Relaxed structures from a DFT study of the reaction O-Ta(NMe2)4* + O3 → O-Ta(NMe2)3(NMeCH2-OOOH)* (oxidant's insertion; following O-H* + Ta(NMe2)5 → O-Ta(NMe2)4* + HNMe2; the grafted Ta is bonded to one O of the surface) on α-cristobalite SiO2(101) with 4.9 single silanols per nm²

They can include metastable forms and reference structures, such as a clean host or a free molecule. Learned potentials proposed many of the starting structures, and made any amorphous part.

A slab (C8H39N4O67Si32Ta), relaxed in r2SCAN+rVV10 with the first 40 atoms held:
151
Lattice="12.8567 0 0 -2.0524 12.6918 0 0 0 27.5" pbc="T T F"
H 7.08 2.814 6
H 3.353 5.987 6
H -0.375 9.16 6
H 8.755 12.333 6
H 1.73 0.184 6.474
H 10.859 3.357 6.474
H 7.132 6.53 6.474
H 3.405 9.703 6.474
O 5.86 1.102 7.332
O 2.133 4.275 7.332
O 11.262 7.448 7.332
O 7.535 10.621 7.332
Si 6.589 2.542 7.355
Si 2.862 5.715 7.355
Si -0.866 8.888 7.355
Si 8.264 12.061 7.355
Si 2.254 0.294 7.843
O 9.266 0.518 7.774
Si 11.383 3.467 7.843
O 5.539 3.691 7.774
Si 7.656 6.64 7.843
O 1.812 6.864 7.774
Si 3.929 9.813 7.843
O 10.942 10.037 7.774
O 0 2.816 7.898
O 9.129 5.989 7.898
O 5.402 9.162 7.898
O 1.675 12.335 7.898
Si 5.232 0.017 8.345
O 2.383 1.84 8.29
Si 1.505 3.19 8.345
O 11.512 5.013 8.29
Si 10.634 6.363 8.345
O 7.785 8.186 8.29
Si 6.907 9.536 8.345
O 4.058 11.358 8.29
O 7.806 2.577 8.414
O 4.078 5.75 8.414
O 0.351 8.923 8.414
O 9.48 12.096 8.414
Si 9.107 1.721 8.849
Si 5.379 4.89 8.838
O 10.407 2.678 8.862
O 6.676 5.852 8.863
Si 1.651 8.066 8.857
O 2.954 9.019 8.863
Si 10.778 11.238 8.853
O -0.774 12.19 8.865
O 5.257 0.641 9.831
O 1.534 3.826 9.827
O 10.693 7.004 9.819
O 6.863 10.177 9.841
O 8.935 1.156 10.35
O 5.204 4.236 10.3
O 10.555 10.671 10.349
O 1.465 7.505 10.363
O 0.075 2.146 11.223
O 9.163 5.374 11.197
Si 9.992 6.763 11.241
Si 4.602 0.413 11.285
Si 0.855 3.565 11.262
O 5.409 8.586 11.321
Si 6.241 9.977 11.323
O 1.784 11.678 11.292
O 8.992 7.99 11.538
O 3.573 1.627 11.588
O -0.165 4.773 11.592
Si 5.681 4.507 11.817
O 5.281 11.192 11.779
Si 9.418 1.407 11.875
Si 1.926 7.695 11.906
Si 11.066 10.858 11.875
O -0.318 10.235 12.045
O 10.87 0.759 12.142
O 7.146 3.9 12.124
O 5.806 6.091 12.066
O 9.574 2.983 12.211
O 3.392 7.065 12.156
Si 8.687 4.321 12.339
O 2.043 9.252 12.322
O -1.673 12.418 12.276
O 5.75 0.48 12.415
Si 12.421 1.115 12.375
O 1.999 3.571 12.407
O 11.127 6.747 12.395
Si 4.949 7.426 12.355
O 7.447 9.935 12.406
Si 1.206 10.636 12.398
Si 3.356 2.754 12.73
Si -0.399 5.89 12.743
Si 8.767 9.068 12.723
O 8.34 0.718 12.842
O 4.602 3.787 12.779
O 0.863 6.898 12.835
O 10.036 10.064 12.844
Si 5.042 12.376 12.876
O -0.196 1.821 13.826
O 8.9 5.021 13.802
O 5.236 7.878 13.889
O 1.256 11.315 13.865
H 6.173 7.906 14.125
O 8.457 8.259 14.11
H 0.681 1.695 14.21
O 3.089 2.076 14.183
H 9.791 4.932 14.169
O -0.734 5.154 14.158
H 8.784 7.352 14.16
H -0.402 4.255 14.272
H 2.051 11.319 14.424
O 4.817 11.865 14.373
H 3.764 1.48 14.536
H 6.706 2.23 14.482
H 3.912 9.597 14.894
H 5.375 3.273 15.007
H 6.101 9.926 14.968
C 6.156 2.59 15.349
H 2.219 9.239 15.264
O 9.426 0.238 15.639
C 3.166 9.601 15.683
H 6.856 3.154 15.977
H 7.54 9.631 15.987
C 6.462 9.807 15.986
N 5.562 1.485 16.108
O 10.453 0.663 16.185
O 8.149 0.891 16.227
N 3.009 10.932 16.254
Ta 4.454 12.404 16.268
H 3.47 8.872 16.448
H 5.979 8.914 16.41
H 0.915 10.834 16.422
H 3.744 2.478 16.515
N 6.115 10.961 16.761
C 4.584 2.021 17.048
C 1.796 10.973 17.061
H 8.021 11.025 17.615
H 1.698 11.926 17.578
H 4.203 1.241 17.704
H 5.036 2.803 17.671
H 1.783 10.173 17.812
C 6.972 11.159 17.895
H 6.825 12.149 18.317
N 4.284 12.464 18.301
H 7.002 1.768 18.399
H 3.877 10.436 18.645
H 6.743 10.407 18.664
C 6.726 0.949 19.06
C 4.026 11.362 19.199
H 7.59 0.732 19.704
H 5.912 1.28 19.72
H 3.133 11.547 19.813
H 4.863 11.217 19.897

A slab (C8H39N4O67Si32Ta), relaxed in r2SCAN+rVV10 with the first 40 atoms held:
151
Lattice="12.8567 0 0 -2.0524 12.6918 0 0 0 27.5" pbc="T T F"
H 7.08 2.814 6
H 3.353 5.987 6
H -0.375 9.16 6
H 8.755 12.333 6
H 1.73 0.184 6.474
H 10.859 3.357 6.474
H 7.132 6.53 6.474
H 3.405 9.703 6.474
O 5.86 1.102 7.332
O 2.133 4.275 7.332
O 11.262 7.448 7.332
O 7.535 10.621 7.332
Si 6.589 2.542 7.355
Si 2.862 5.715 7.355
Si -0.866 8.888 7.355
Si 8.264 12.061 7.355
Si 2.254 0.294 7.843
O 9.266 0.518 7.774
Si 11.383 3.467 7.843
O 5.539 3.691 7.774
Si 7.656 6.64 7.843
O 1.812 6.864 7.774
Si 3.929 9.813 7.843
O 10.942 10.037 7.774
O 0 2.816 7.898
O 9.129 5.989 7.898
O 5.402 9.162 7.898
O 1.675 12.335 7.898
Si 5.232 0.017 8.345
O 2.383 1.84 8.29
Si 1.505 3.19 8.345
O 11.512 5.013 8.29
Si 10.634 6.363 8.345
O 7.785 8.186 8.29
Si 6.907 9.536 8.345
O 4.058 11.358 8.29
O 7.806 2.577 8.414
O 4.078 5.75 8.414
O 0.351 8.923 8.414
O 9.48 12.096 8.414
Si 5.379 4.891 8.841
Si 9.106 1.72 8.853
O 10.408 2.676 8.863
O 6.678 5.851 8.864
Si 1.65 8.066 8.856
O 2.954 9.019 8.864
Si 10.778 11.238 8.85
O -0.774 12.19 8.866
O 5.262 0.66 9.821
O 1.537 3.819 9.831
O 10.702 6.995 9.821
O 6.858 10.176 9.842
O 5.2 4.265 10.316
O 10.551 10.665 10.342
O 8.926 1.152 10.353
O 1.463 7.498 10.359
O 0.092 2.125 11.226
O 9.201 5.328 11.196
Si 10.008 6.732 11.243
O 1.81 11.654 11.234
Si 4.612 0.399 11.271
Si 0.869 3.545 11.269
O 5.452 8.537 11.313
Si 6.255 9.946 11.329
O 8.993 7.947 11.538
O 3.571 1.594 11.6
O -0.152 4.751 11.608
Si 5.685 4.499 11.837
O 5.27 11.125 11.823
Si 9.418 1.367 11.882
Si 1.936 7.682 11.899
Si 11.083 10.839 11.862
O -0.295 10.223 12.003
O 10.881 0.732 12.118
O 7.154 3.887 12.113
O 3.401 7.048 12.138
O 9.563 2.938 12.249
O 5.809 6.071 12.157
Si 8.696 4.292 12.342
O 2.061 9.239 12.314
O -1.661 12.395 12.278
O 5.77 0.463 12.388
Si 12.429 1.09 12.369
O 2.013 3.548 12.413
O 11.142 6.729 12.396
Si 4.95 7.42 12.375
O 7.477 9.911 12.395
Si 1.23 10.627 12.353
Si 3.365 2.723 12.743
Si 8.793 9.036 12.716
O 8.363 0.638 12.85
O 4.618 3.749 12.789
Si -0.383 5.876 12.75
O 0.877 6.887 12.835
O 10.066 10.026 12.83
Si 5.029 12.335 12.891
O -0.202 1.789 13.827
O 8.902 5.009 13.8
O 1.297 11.347 13.795
O 5.18 7.943 13.898
H 8.772 7.312 14.137
O 8.5 8.238 14.11
H 0.676 1.668 14.211
O 3.102 2.054 14.198
H 9.793 4.93 14.167
O -0.716 5.151 14.171
H 6.105 8.017 14.162
H -0.381 4.255 14.291
H 2.052 11.272 14.408
O 4.752 11.872 14.396
H 7.001 1.875 14.514
H 3.778 1.457 14.552
H 6.353 10.222 14.738
H 5.727 3.079 14.77
C 6.384 2.361 15.266
H 2.071 9.154 15.252
H 3.828 9.345 15.253
C 6.729 10.074 15.747
C 2.928 9.494 15.847
H 7.058 2.915 15.933
H 7.079 9.054 15.91
H 7.615 10.73 15.85
N 5.606 1.392 16.041
H 0.67 10.968 16.088
N 2.77 10.891 16.23
Ta 4.297 12.241 16.319
H 4.004 2.713 16.408
O 8.166 0.452 16.553
H 2.976 8.841 16.732
N 5.756 10.471 16.711
C 1.459 11.109 16.834
C 4.731 2.109 16.962
O 8.22 12.386 17.037
H 1.375 12.123 17.227
O 7.053 12.429 17.486
H 4.194 1.418 17.609
H 5.312 2.793 17.593
H 1.268 10.406 17.654
H 5.181 8.873 17.893
C 5.849 9.744 17.947
H 6.863 9.374 18.12
N 4.01 12.354 18.33
H 7.127 1.479 18.469
H 3.09 10.505 18.738
H 5.525 10.366 18.777
C 6.64 0.749 19.111
C 3.34 11.44 19.233
H 2.415 11.877 19.635
H 5.865 1.257 19.701
H 7.387 0.366 19.82
H 3.976 11.209 20.099

A slab (C8H39N4O67Si32Ta), relaxed in r2SCAN+rVV10 with the first 40 atoms held:
151
Lattice="12.8567 0 0 -2.0524 12.6918 0 0 0 27.5" pbc="T T F"
H 7.08 2.814 6
H 3.353 5.987 6
H -0.375 9.16 6
H 8.755 12.333 6
H 1.73 0.184 6.474
H 10.859 3.357 6.474
H 7.132 6.53 6.474
H 3.405 9.703 6.474
O 5.86 1.102 7.332
O 2.133 4.275 7.332
O 11.262 7.448 7.332
O 7.535 10.621 7.332
Si 6.589 2.542 7.355
Si 2.862 5.715 7.355
Si -0.866 8.888 7.355
Si 8.264 12.061 7.355
Si 2.254 0.294 7.843
O 9.266 0.518 7.774
Si 11.383 3.467 7.843
O 5.539 3.691 7.774
Si 7.656 6.64 7.843
O 1.812 6.864 7.774
Si 3.929 9.813 7.843
O 10.942 10.037 7.774
O 0 2.816 7.898
O 9.129 5.989 7.898
O 5.402 9.162 7.898
O 1.675 12.335 7.898
Si 5.232 0.017 8.345
O 2.383 1.84 8.29
Si 1.505 3.19 8.345
O 11.512 5.013 8.29
Si 10.634 6.363 8.345
O 7.785 8.186 8.29
Si 6.907 9.536 8.345
O 4.058 11.358 8.29
O 7.806 2.577 8.414
O 4.078 5.75 8.414
O 0.351 8.923 8.414
O 9.48 12.096 8.414
Si 1.643 8.067 8.849
Si 10.781 11.239 8.849
Si 9.105 1.719 8.855
O 10.408 2.674 8.864
Si 5.378 4.894 8.853
O 6.682 5.847 8.865
O 2.956 9.009 8.867
O -0.773 12.194 8.864
O 5.287 0.643 9.827
O 1.549 3.822 9.827
O 10.688 6.977 9.83
O 6.894 10.16 9.847
O 1.363 7.519 10.343
O 10.589 10.661 10.343
O 8.919 1.145 10.353
O 5.186 4.335 10.357
O 0.133 2.075 11.185
O 9.265 5.251 11.224
O 5.549 8.415 11.249
O 1.885 11.554 11.201
Si 4.666 0.31 11.275
Si 0.892 3.503 11.259
Si 10.036 6.677 11.267
Si 6.316 9.845 11.325
O 3.593 1.471 11.627
O -0.145 4.68 11.629
O 9.005 7.865 11.604
O 5.27 10.966 11.838
Si 9.42 1.303 11.885
Si 5.66 4.482 11.897
O 3.395 6.965 11.88
Si 1.924 7.623 11.853
Si -1.731 10.823 11.861
O -0.248 10.211 12.019
O 10.907 0.705 12.076
O 7.146 3.89 12.106
Si 12.45 1.066 12.341
O 9.512 2.859 12.32
Si 4.889 7.392 12.32
O -1.625 12.378 12.292
O 5.827 0.349 12.391
O 2.049 3.488 12.388
Si 8.694 4.247 12.369
O 5.735 6.021 12.386
O 11.197 6.69 12.393
O 2.087 9.157 12.359
O 7.519 9.829 12.408
Si 1.291 10.572 12.353
Si 3.367 2.62 12.741
O 8.416 0.478 12.832
O 4.627 3.632 12.807
Si -0.353 5.815 12.765
O 0.93 6.801 12.833
Si 8.857 8.989 12.763
O 10.108 10.012 12.815
Si 5.069 12.192 12.899
O -0.204 1.797 13.789
O 8.865 4.975 13.823
O 4.914 8.072 13.797
H 4.671 9.004 13.832
O 1.429 11.354 13.764
H 0.686 1.721 14.161
O 3.053 1.921 14.18
H 9.76 4.968 14.189
O -0.68 5.1 14.19
H 8.577 7.316 14.198
O 8.744 8.266 14.209
H 3.425 1.038 14.307
H -0.422 4.175 14.274
H 2.117 11.17 14.441
O 4.81 11.676 14.389
H 7.163 1.69 14.488
H 5.808 2.828 14.637
H 6.693 10.254 14.851
C 6.516 2.208 15.189
H 2.035 9.07 15.369
H 6.371 8.672 15.584
H 3.765 9.079 15.743
H 7.154 2.868 15.792
C 6.689 9.703 15.786
N 5.811 1.278 16.066
C 2.79 9.417 16.088
H 0.656 10.985 16.053
H 7.702 9.641 16.192
N 2.755 10.862 16.251
Ta 4.403 12.108 16.34
H 4.151 2.525 16.367
O 8.237 0.338 16.573
N 5.797 10.303 16.735
C 1.445 11.27 16.757
O 7.424 12.197 16.903
H 1.399 12.351 16.889
C 4.933 2.029 16.951
H 2.578 8.902 17.038
H 5.498 2.807 17.481
H 4.47 1.377 17.688
H 1.209 10.796 17.717
O 7.881 12.476 18.028
H 6.66 8.951 18.105
C 5.939 9.77 18.061
N 4.097 12.225 18.341
H 4.968 9.432 18.431
H 7.305 1.292 18.517
H 3.003 10.465 18.709
H 6.261 10.576 18.732
C 6.783 0.575 19.143
C 3.368 11.346 19.231
H 6.03 1.102 19.746
H 2.507 11.859 19.684
H 7.513 0.142 19.841
H 4.007 11.014 20.061

A slab (C8H39N4O67Si32Ta), relaxed in r2SCAN+rVV10 with the first 40 atoms held:
151
Lattice="12.8567 0 0 -2.0524 12.6918 0 0 0 27.5" pbc="T T F"
H 7.08 2.814 6
H 3.353 5.987 6
H -0.375 9.16 6
H 8.755 12.333 6
H 1.73 0.184 6.474
H 10.859 3.357 6.474
H 7.132 6.53 6.474
H 3.405 9.703 6.474
O 5.86 1.102 7.332
O 2.133 4.275 7.332
O 11.262 7.448 7.332
O 7.535 10.621 7.332
Si 6.589 2.542 7.355
Si 2.862 5.715 7.355
Si -0.866 8.888 7.355
Si 8.264 12.061 7.355
Si 2.254 0.294 7.843
O 9.266 0.518 7.774
Si 11.383 3.467 7.843
O 5.539 3.691 7.774
Si 7.656 6.64 7.843
O 1.812 6.864 7.774
Si 3.929 9.813 7.843
O 10.942 10.037 7.774
O 0 2.816 7.898
O 9.129 5.989 7.898
O 5.402 9.162 7.898
O 1.675 12.335 7.898
Si 5.232 0.017 8.345
O 2.383 1.84 8.29
Si 1.505 3.19 8.345
O 11.512 5.013 8.29
Si 10.634 6.363 8.345
O 7.785 8.186 8.29
Si 6.907 9.536 8.345
O 4.058 11.358 8.29
O 7.806 2.577 8.414
O 4.078 5.75 8.414
O 0.351 8.923 8.414
O 9.48 12.096 8.414
Si 9.108 1.721 8.844
Si 5.375 4.885 8.85
Si 10.777 11.239 8.849
O 10.407 2.679 8.863
O 6.677 5.844 8.866
Si 1.656 8.069 8.863
O 2.955 9.024 8.861
O -0.775 12.191 8.866
O 5.281 0.681 9.807
O 1.532 3.827 9.827
O 10.638 6.989 9.834
O 6.879 10.184 9.826
O 8.946 1.123 10.333
O 5.163 4.243 10.316
O 10.55 10.671 10.345
O 1.513 7.551 10.394
Si 4.597 0.402 11.232
O 1.786 11.663 11.158
O 0.046 2.198 11.253
Si 0.866 3.597 11.272
O 9.173 5.39 11.322
Si 9.988 6.788 11.296
O 5.506 8.525 11.324
Si 6.268 9.952 11.302
O 3.54 1.583 11.551
O -0.118 4.827 11.613
O 9.002 8.022 11.628
O 5.232 11.129 11.702
Si 5.654 4.454 11.844
Si 9.412 1.373 11.86
Si 1.974 7.754 11.942
Si 11.081 10.886 11.858
O -0.302 10.259 12.017
O 7.126 3.833 12.074
O 5.77 6.023 12.149
O 10.869 0.743 12.168
O 9.544 2.943 12.202
O 3.441 7.155 12.236
O -1.641 12.456 12.225
Si 1.218 10.695 12.333
O 5.741 0.444 12.367
Si 12.419 1.129 12.374
O 2.023 3.569 12.405
Si 8.647 4.278 12.381
O 11.171 6.794 12.4
Si 5.027 7.426 12.424
O 2.057 9.315 12.38
O 7.483 10.027 12.365
Si 3.34 2.682 12.724
O 8.338 0.626 12.802
O 4.614 3.676 12.818
Si -0.357 5.947 12.762
Si 8.781 9.152 12.773
Si 5.016 12.307 12.794
O 0.902 6.957 12.859
O 10.068 10.13 12.867
O 1.321 11.562 13.705
O -0.199 1.774 13.858
O 8.74 4.837 13.9
O 5.54 7.859 13.888
H 3.232 0.944 14.096
O 3.037 1.895 14.123
H 0.724 1.779 14.151
O -0.665 5.223 14.187
H 9.595 5.16 14.205
O 8.535 8.493 14.235
H -0.385 4.307 14.283
H 7.668 8.062 14.31
O 4.787 11.759 14.282
H 6.827 1.51 14.499
H 5.146 8.538 14.485
H 1.91 11.31 14.456
H 7.878 12.107 14.699
H 5.502 2.414 15.233
H 8.909 0.705 15.351
C 6.438 1.884 15.438
H 2.549 8.968 15.467
H 0.904 9.626 15.545
C 7.455 12.532 15.621
O 4.782 9.528 15.739
H 7.15 2.622 15.831
C 1.878 9.596 16.047
H 7.88 9.886 15.977
H 10.353 0.14 16.25
N 2.415 10.952 16.185
Ta 4.379 11.506 16.19
H 0.453 11.733 16.219
N 6.658 11.534 16.282
N 6.221 0.816 16.412
O 4.241 7.441 16.64
H 3.756 0.159 16.786
C 7.438 10.452 16.81
C 1.389 11.81 16.785
O 4.697 8.544 16.957
H 1.717 9.124 17.026
H 6.82 9.782 17.401
H 8.271 10.834 17.411
H 4.945 2.11 17.473
C 5.807 1.456 17.657
H 1.175 11.503 17.818
H 6.608 2.093 18.053
N 4.591 11.285 18.194
H 5.531 0.722 18.409
H 6.21 12.613 18.425
H 2.954 9.987 18.477
C 5.625 11.901 19.006
C 3.719 10.501 19.052
H 6.308 11.152 19.43
H 4.289 9.745 19.609
H 3.225 11.145 19.794
H 5.177 12.44 19.851

A slab (C8H39N4O64Si32Ta), relaxed in r2SCAN+rVV10 with the first 40 atoms held:
148
Lattice="12.8567 0 0 -2.0524 12.6918 0 0 0 27.5" pbc="T T F"
H 7.08 2.814 6
H 3.353 5.987 6
H -0.375 9.16 6
H 8.755 12.333 6
H 1.73 0.184 6.474
H 10.859 3.357 6.474
H 7.132 6.53 6.474
H 3.405 9.703 6.474
O 5.86 1.102 7.332
O 2.133 4.275 7.332
O 11.262 7.448 7.332
O 7.535 10.621 7.332
Si 6.589 2.542 7.355
Si 2.862 5.715 7.355
Si -0.866 8.888 7.355
Si 8.264 12.061 7.355
Si 2.254 0.294 7.843
O 9.266 0.518 7.774
Si 11.383 3.467 7.843
O 5.539 3.691 7.774
Si 7.656 6.64 7.843
O 1.812 6.864 7.774
Si 3.929 9.813 7.843
O 10.942 10.037 7.774
O 0 2.816 7.898
O 9.129 5.989 7.898
O 5.402 9.162 7.898
O 1.675 12.335 7.898
Si 5.232 0.017 8.345
O 2.383 1.84 8.29
Si 1.505 3.19 8.345
O 11.512 5.013 8.29
Si 10.634 6.363 8.345
O 7.785 8.186 8.29
Si 6.907 9.536 8.345
O 4.058 11.358 8.29
O 7.806 2.577 8.414
O 4.078 5.75 8.414
O 0.351 8.923 8.414
O 9.48 12.096 8.414
Si 9.106 1.719 8.849
Si 10.78 11.24 8.848
O 10.407 2.676 8.864
Si 5.375 4.891 8.857
O 6.681 5.844 8.866
Si 1.649 8.068 8.854
O 2.956 9.016 8.865
O -0.774 12.193 8.865
O 5.287 0.653 9.82
O 1.541 3.826 9.826
O 10.651 6.981 9.834
O 6.907 10.167 9.835
O 8.925 1.129 10.339
O 10.574 10.669 10.342
O 5.166 4.33 10.36
O 1.431 7.528 10.363
O 0.089 2.135 11.214
O 1.822 11.61 11.191
Si 4.632 0.351 11.256
Si 0.88 3.548 11.265
O 9.225 5.306 11.282
Si 10.004 6.728 11.288
O 5.522 8.448 11.255
Si 6.283 9.884 11.294
O 3.571 1.53 11.576
O -0.134 4.748 11.623
O 8.99 7.933 11.632
O 5.229 11.034 11.712
Si 9.403 1.315 11.873
Si 5.647 4.478 11.901
Si 1.936 7.682 11.893
Si 11.095 10.861 11.862
O -0.286 10.236 12.037
O 10.884 0.717 12.114
O 7.127 3.87 12.095
O 3.407 7.048 12.054
O 9.503 2.876 12.276
O -1.633 12.422 12.264
O 5.779 0.385 12.387
Si 12.427 1.1 12.355
O 2.041 3.528 12.393
Si 8.665 4.252 12.385
O 5.739 6.024 12.359
O 11.18 6.738 12.398
Si 4.944 7.427 12.376
O 2.063 9.23 12.363
O 7.46 9.889 12.403
Si 1.247 10.627 12.35
Si 3.351 2.639 12.732
O 8.374 0.501 12.805
O 4.624 3.635 12.839
Si -0.363 5.875 12.765
O 0.906 6.876 12.847
Si 8.807 9.07 12.778
O 10.062 10.085 12.827
Si 5.028 12.205 12.83
O -0.216 1.799 13.818
O 1.39 11.427 13.758
O 8.788 4.89 13.875
O 5.175 8.078 13.852
H 5.117 9.037 13.933
H 3.255 0.924 14.138
O 3.024 1.865 14.133
H 0.691 1.761 14.154
H 9.675 5.103 14.19
O -0.674 5.154 14.191
H -0.434 4.223 14.267
O 8.7 8.409 14.253
O 4.8 11.593 14.284
H 8.017 7.744 14.38
H 2.063 11.181 14.433
H 6.944 2.48 14.56
H 7.13 12.017 14.819
H 8.201 1.368 15.119
H 2.154 8.953 15.248
H 7.792 10.46 15.332
C 7.355 1.973 15.442
H 3.856 9.033 15.715
C 7.396 11.418 15.685
H 4.77 2.552 15.894
C 2.848 9.324 16.014
N 6.339 1.161 16.092
H 7.727 2.744 16.128
H 0.636 10.828 16.088
N 2.742 10.771 16.176
H 8.206 11.932 16.221
Ta 4.418 11.902 16.265
N 6.263 11.217 16.58
C 5.294 1.988 16.671
C 1.452 11.149 16.743
H 1.384 12.232 16.854
H 2.612 8.803 16.951
H 4.566 1.378 17.205
H 5.725 2.704 17.383
H 7.115 9.476 17.398
C 6.689 10.433 17.727
H 1.29 10.693 17.726
H 7.471 10.956 18.294
N 4.117 12.026 18.273
H 7.338 1.083 18.424
H 5.858 10.223 18.396
H 3.107 10.214 18.636
C 6.875 0.332 19.062
C 3.509 11.069 19.174
H 5.614 12.559 19.667
H 6.192 0.838 19.759
H 2.7 11.525 19.763
H 4.245 10.688 19.898

A slab (C8H39N4O67Si32Ta), relaxed in r2SCAN+rVV10 with the first 40 atoms held:
151
Lattice="12.8567 0 0 -2.0524 12.6918 0 0 0 27.5" pbc="T T F"
H 7.08 2.814 6
H 3.353 5.987 6
H -0.375 9.16 6
H 8.755 12.333 6
H 1.73 0.184 6.474
H 10.859 3.357 6.474
H 7.132 6.53 6.474
H 3.405 9.703 6.474
O 5.86 1.102 7.332
O 2.133 4.275 7.332
O 11.262 7.448 7.332
O 7.535 10.621 7.332
Si 6.589 2.542 7.355
Si 2.862 5.715 7.355
Si -0.866 8.888 7.355
Si 8.264 12.061 7.355
Si 2.254 0.294 7.843
O 9.266 0.518 7.774
Si 11.383 3.467 7.843
O 5.539 3.691 7.774
Si 7.656 6.64 7.843
O 1.812 6.864 7.774
Si 3.929 9.813 7.843
O 10.942 10.037 7.774
O 0 2.816 7.898
O 9.129 5.989 7.898
O 5.402 9.162 7.898
O 1.675 12.335 7.898
Si 5.232 0.017 8.345
O 2.383 1.84 8.29
Si 1.505 3.19 8.345
O 11.512 5.013 8.29
Si 10.634 6.363 8.345
O 7.785 8.186 8.29
Si 6.907 9.536 8.345
O 4.058 11.358 8.29
O 7.806 2.577 8.414
O 4.078 5.75 8.414
O 0.351 8.923 8.414
O 9.48 12.096 8.414
Si 9.106 1.72 8.851
O 10.406 2.678 8.862
Si 5.376 4.887 8.852
O 6.677 5.847 8.866
Si 1.655 8.069 8.864
O 2.956 9.022 8.861
Si 10.777 11.239 8.852
O -0.776 12.192 8.864
O 5.285 0.669 9.811
O 1.515 3.839 9.821
O 10.655 7.001 9.826
O 6.88 10.176 9.826
O 8.926 1.15 10.349
O 5.18 4.268 10.334
O 10.55 10.676 10.348
O 1.514 7.542 10.392
Si 4.572 0.446 11.234
O 1.701 11.743 11.197
O -0.003 2.243 11.256
Si 0.828 3.633 11.26
O 9.116 5.415 11.253
Si 9.952 6.802 11.258
O 5.424 8.588 11.343
Si 6.214 10.004 11.282
O 3.55 1.679 11.48
O -0.145 4.881 11.581
O 8.97 8.046 11.559
O 5.227 11.23 11.613
Si 9.357 1.408 11.888
Si 5.61 4.511 11.875
Si 1.908 7.815 11.948
Si 11.036 10.919 11.875
O -0.355 10.31 12.098
O 10.82 0.799 12.194
O 9.49 2.987 12.215
O 7.089 3.945 12.182
O 5.685 6.09 12.169
O -1.712 12.493 12.223
O 3.364 7.219 12.33
O 1.994 9.383 12.311
O 5.697 0.484 12.389
Si 12.371 1.176 12.385
O 1.986 3.621 12.392
Si 8.637 4.344 12.378
O 11.093 6.802 12.406
Si 4.946 7.493 12.439
O 7.413 10.02 12.369
Si 1.168 10.776 12.396
Si 3.299 2.718 12.691
Si -0.41 5.98 12.743
Si 8.726 9.153 12.716
O 8.276 0.683 12.834
O 4.563 3.728 12.839
O 9.992 10.147 12.849
Si 4.976 12.33 12.792
O 0.819 7.022 12.854
O 1.305 11.609 13.77
O -0.217 1.83 13.857
O 8.877 4.998 13.856
O 5.375 8.005 13.936
H 3.167 0.919 14.012
O 2.956 1.872 14.04
H 6.313 8.256 14.02
O 8.34 8.404 14.116
H 0.705 1.786 14.151
H 9.794 4.988 14.163
O -0.737 5.224 14.151
O 4.762 11.617 14.201
H -0.365 4.344 14.278
H 8.715 7.533 14.287
H 3.501 9.522 14.479
H 7.054 11.063 14.501
H 1.93 11.404 14.587
H 6.371 2.888 14.85
H 8.194 12.382 14.81
H 1.816 9.233 14.96
H 7.831 1.987 15.299
C 2.804 9.555 15.312
C 7.522 11.654 15.282
C 6.88 2.366 15.668
H 5.387 7.685 15.762
H 4.266 2.381 15.925
N 2.733 10.914 15.855
H 8.137 10.983 15.898
H 3.128 8.837 16.073
Ta 4.52 12.082 16.12
N 6.516 12.32 16.083
N 6.042 1.269 16.151
H 7.065 3.093 16.469
H 0.781 10.626 16.604
C 4.786 1.786 16.678
O 5.684 7.747 16.698
H 9.976 1.006 16.802
O 6.165 9.056 16.752
H 4.12 0.978 16.981
O 4.998 9.913 17.035
C 1.783 10.889 16.967
C 9.201 0.332 17.189
H 1.712 11.855 17.467
H 4.976 2.422 17.552
H 8.482 0.933 17.746
H 2.07 10.146 17.725
H 7.64 12.334 17.892
N 4.523 11.766 18.135
C 5.06 10.465 18.371
H 6.111 10.462 18.693
H 5.893 0.805 19.062
H 4.46 9.844 19.056
C 4.235 12.518 19.329
H 5.133 12.673 19.944
H 3.49 12.011 19.959
